Simulation summary

Task: estimate the PBEsol ΔSCF on r2SCAN+rVV10 geometries result for an F atom (bonded to Si of the surface) of reacted SiF4 (split into F3Si (on Si) and F (on Si)) on clean Si(100)-p(2×2) with buckled dimers (coverage 0.85 per nm²) (remark: not checked against measurements; other products may be lower).
Answer: ΔEB(F 1s) relative to Si-bonded F in SiF4 gas -4.10 eV

Task: estimate the HSE06 on r2SCAN geometries result for an O atom (bonded to 2 Ga and 1 Zn; 3.53 Å from the defect) at interstitial H (charge -1; as a hydroxyl; nearest metals Ga at 2.4 Å, Zn at 2.5 Å, Zn at 2.5 Å, In at 2.6 Å and In at 3.1 Å) in a-InGaZnO4 at a low density of 5.24 g/cm³ (remark: such values missed their lab check; a learned potential made the glass; metals trap two of the electrons, and in HSE06 such forms are almost never as stable as charge +1; includes a lasting rearrangement of the glass).
Answer: ¹⁷O quadrupole coupling C_Q (eQV_zz/h) 4.63 MHz